First-principles data

Compound, Space group, Theory, a_exc (Wannier-Mott) [Å], Eb (Wannier-Mott) [eV]
HgIn2S4 thiospinel, -, the Wannier-Mott model (on r2SCAN's masses and permittivity), 48.1, 0.019
TlF, No. 63, the Wannier-Mott model (on r2SCAN's masses and permittivity), 6.9, 0.257